## Si2CN4 (silicon carbodiimide nitride) [Aea2], substitutional Ca on the Si site
DFT-HSE06 results
shortest Ca–N separation, defect charge +4: 2.42 Å
Ca displacement from the ideal lattice site, charge state +4: 3.58 Å
shortest Ca–N separation, defect charge +1: 2.33 Å
Ca displacement from the ideal lattice site, charge state +1: 1.84 Å
shortest Ca–N separation, defect charge 0: 2.26 Å
Ca displacement from the ideal lattice site, charge state 0: 1.19 Å